Computed values

| Compound | Space group | Method | Result |
|---|---|---|---|
| BeCN₂ | #14 | HSE06 hybrid DFT | theoretical direct gap E_g^dir 3.08 eV |
| ZnInGaSe₄ | #82 | r²SCANh | theoretical direct gap E_g^dir 2.27 eV; D_calc 5.24 g cm⁻³; energy relative to the most stable decomposition products 4 meV per atom |
| CsLuCdS₃ | #160 | HSE06 hybrid DFT | theoretical direct gap E_g^dir 3.26 eV |